Sc2TiZn3 in P4/mmm by PBEsol → electronic DOS in a window of about ±0.2 eV centered on the Fermi energy 0.968 states/eV per atom
In₂AuPd₈ (001) in Immm, #71, d_slab = 18.0 Å by r²SCAN → electronic DOS in a window of about ±0.2 eV centered on the Fermi energy 0.587 states/eV per atom
PtScMg (001) in Pnma, #62, d_slab = 8.3 Å by LDA → electronic DOS in a window of about ±0.2 eV centered on the Fermi energy 0.741 states/eV per atom
LaSrTeSe in R3m, #160 by TASK → electronic DOS in a window of about ±0.2 eV centered on the Fermi energy 0.456 states/eV per atom, mean carrier speed at the Fermi energy 5.043 10⁵ m/s
Sc₃Mg₅ (100) in I4/mmm, #139, d_slab = 7.5 Å by PBEsol → electronic DOS in a window of about ±0.2 eV centered on the Fermi energy 1.224 states/eV per atom
ZnMgSr (001) in P4/nmm, #129, d_slab = 8.0 Å by HSE06 (remark: doubtful) → electronic DOS in a window of about ±0.2 eV centered on the Fermi energy 0.683 states/eV per atom
Cu₄Ag₅ (010) in Fmmm, #69, d_slab = 8.1 Å by r²SCAN+D4 → electronic DOS in a window of about ±0.2 eV centered on the Fermi energy 0.338 states/eV per atom
ZnMg₃Ca (010) in P2₁/m, #11, d_slab = 8.5 Å by vdW-DF-cx (remark: doubtful) → electronic DOS in a window of about ±0.2 eV centered on the Fermi energy 0.547 states/eV per atom